Computed values

With optB88-vdW//rev-vdW-DF2, we obtain for the reaction MoCp(CO)2(NO)* → Mo(CO)2(NO)* + (Cp)* on Mo(111) (remark: the same calculation in rev-vdW-DF2 missed its lab check; it probably has a faster way to split) an activation barrier relative to the adsorbed reactant of 0.71 eV and a transition-state energy relative to the gas-phase reactant of -4.60 eV.

Calculations on the reaction RhCp(CO)2* → RhCp(CO)* + CO* on Rh(111) precovered with 5.1 H per nm² (1.57 nm² cell) with RPBE//rev-vdW-DF2 yield an activation barrier relative to the adsorbed reactant of 0.07 eV, a transition-state energy relative to the gas-phase reactant of -1.25 eV and a change in transition-state energy from the clean surface, with both energies relative to the gas of 0.13 eV.